formula; method; remark; result
reaction MoCp2Cl* → MoCp2* + Cl* on Mo(110); harmonic transition-state theory on rev-vdW-DF2; "this method missed its lab check on barriers; an adsorbate's ring lies on the surface, and has nearly left its metal"; "log10 of the rate constant of the forward reaction in s⁻¹ at 200 °C 11.3; log10 of the rate constant of the forward reaction in s⁻¹ at 300 °C 11.6; log10 of the rate constant of the forward reaction in s⁻¹ at 400 °C 11.7; log10 of the site-normalized backward rate constant in s⁻¹ at unit coverages, 300 °C 9.2"
the reaction RhCp(CO)2* + O* → Rh(CO)2* + cyclo[CH(O)CHCHCHCH]* on Rh(100); harmonic transition-state theory on optB88-vdW//rev-vdW-DF2; "the same calculation in rev-vdW-DF2 missed its lab check on barriers; an adsorbate's ring lies on the surface, and has nearly left its metal; the path's real top is probably higher; only an estimate, as no saddle converged"; "log10 of the forward rate constant in s⁻¹ at 200 °C, per site at unit coverages 0.1; log10 of the forward rate constant in s⁻¹ at 300 °C, per site at unit coverages 2.3; log10 of the forward rate constant in s⁻¹ at 400 °C, per site at unit coverages 3.7"